GGA-PBEsol run on Li4NiPdAs4 (space group C2/m, #12), (1 0 0) facet, t_film = 18.9 Å finished: near-Fermi-level density of states (DOS, window half-width ≈ 0.2 eV) = 0.203 states/eV per atom
LDA run on L10 PdPt, (1 0 1) facet, t_film = 6.7 Å finished: near-Fermi-level density of states (DOS, window half-width ≈ 0.2 eV) = 2.158 states/eV per atom
GGA-PBE run on CaF2-type NiSi2, (1 1 0) facet, t_film = 7.7 Å finished: near-Fermi-level density of states (DOS, window half-width ≈ 0.2 eV) = 0.250 states/eV per atom
PBE+D3(BJ) run on TaSnSe4 (space group P2/m), sheet, 2 layers finished: near-Fermi-level density of states (DOS, window half-width ≈ 0.2 eV) = 0.394 states/eV per atom
GGA-PBEsol run on Zr3CN, (0001)-cut slab, thickness ~10 Å, B replacing the outermost C atoms finished: near-Fermi-level density of states (DOS, window half-width ≈ 0.2 eV) = 0.752 states/eV per atom
GGA-PBEsol run on In2AuSb3 (space group Imm2, #44) finished: near-Fermi-level density of states (DOS, window half-width ≈ 0.2 eV) = 0.440 states/eV per atom
LDA run on ZrPt, (001)-cut slab, thickness ~8 Å, Si replacing the outermost Pt atoms finished: near-Fermi-level density of states (DOS, window half-width ≈ 0.2 eV) = 0.893 states/eV per atom
GGA-PBE run on FeSb (space group P63/mmc, #194), (11-20) facet, t_film = 4.0 Å finished: near-Fermi-level density of states (DOS, window half-width ≈ 0.2 eV) = 1.319 states/eV per atom, DOS spin polarization near EF = -59.59 %, largest on-site spin moment = 2.082 μB
GGA-PBE run on Ni5Li4Ga (space group P4/m, #83), (1 1 0) facet, t_film = 4.4 Å (remark: doubtful) finished: near-Fermi-level density of states (DOS, window half-width ≈ 0.2 eV) = 0.943 states/eV per atom
GGA-PBEsol run on CoNiCu (space group I4mm, #107), (1 1 0) facet, t_film = 7.1 Å finished: near-Fermi-level density of states (DOS, window half-width ≈ 0.2 eV) = 1.135 states/eV per atom, DOS spin polarization near EF = -69.39 %, largest on-site spin moment = 1.891 μB
GGA-PBE run on TaTiRu2, (110)-cut slab, ~9 Å thick finished: near-Fermi-level density of states (DOS, window half-width ≈ 0.2 eV) = 0.732 states/eV per atom
LDA run on AgCuNiSn (space group F-43m, #216), (1 1 0) facet, t_film = 6.7 Å (remark: doubtful) finished: near-Fermi-level density of states (DOS, window half-width ≈ 0.2 eV) = 0.522 states/eV per atom
GGA-PBEsol run on NbSiC2 (space group P63mc, #186), (10-10) facet, t_film = 11.0 Å finished: near-Fermi-level density of states (DOS, window half-width ≈ 0.2 eV) = 0.273 states/eV per atom
LDA run on ScRu, (110)-cut slab, thickness ~9 Å, Hf replacing the outermost Sc atoms (remark: doubtful: the average over energy may be far from the value at the Fermi level itself, and can even change the other way) finished: near-Fermi-level density of states (DOS, window half-width ≈ 0.2 eV) = 0.949 states/eV per atom
GGA-PBEsol run on RuVO4 (space group Cmmm, #65), (0 1 0) facet, t_film = 9.9 Å finished: near-Fermi-level density of states (DOS, window half-width ≈ 0.2 eV) = 0.710 states/eV per atom
revPBE run on PdInSn (space group P3m1, #156) finished: near-Fermi-level density of states (DOS, window half-width ≈ 0.2 eV) = 0.373 states/eV per atom, average electron speed at the Fermi level = 8.625 10⁵ m/s
LDA run on Nb finished: near-Fermi-level density of states (DOS, window half-width ≈ 0.2 eV) = 1.483 states/eV per atom, average electron speed at the Fermi level = 5.729 10⁵ m/s
GGA-PBEsol run on MnFePdSi, (110)-cut slab, thickness ~8 Å, Co replacing the outermost Fe atoms finished: near-Fermi-level density of states (DOS, window half-width ≈ 0.2 eV) = 0.615 states/eV per atom, DOS spin polarization near EF = 19.34 %, largest on-site spin moment = 3.691 μB
GGA-PBE run on Ti5NbN6 (space group C2/m), (100) surface, 4.5 Å film (remark: doubtful) finished: near-Fermi-level density of states (DOS, window half-width ≈ 0.2 eV) = 0.519 states/eV per atom
GGA-PBE run on PdNiGe2 (space group P21/m, #11), (0 1 0) facet, t_film = 3.6 Å finished: near-Fermi-level density of states (DOS, window half-width ≈ 0.2 eV) = 0.622 states/eV per atom
GGA-PBEsol run on AuCuSn2 (space group P-3m1, #164), (10-10) facet, t_film = 7.3 Å finished: near-Fermi-level density of states (DOS, window half-width ≈ 0.2 eV) = 0.547 states/eV per atom
r²SCAN run on oP10-FeB4, (0 0 1) facet, t_film = 9.0 Å (remark: doubtful) finished: near-Fermi-level density of states (DOS, window half-width ≈ 0.2 eV) = 0.354 states/eV per atom
GGA-PBE run on In (space group Im-3m), (111) surface, 8.6 Å film (remark: doubtful) finished: near-Fermi-level density of states (DOS, window half-width ≈ 0.2 eV) = 0.380 states/eV per atom
GGA-PBEsol run on ScAg2, (001)-cut slab, ~14 Å thick finished: near-Fermi-level density of states (DOS, window half-width ≈ 0.2 eV) = 0.719 states/eV per atom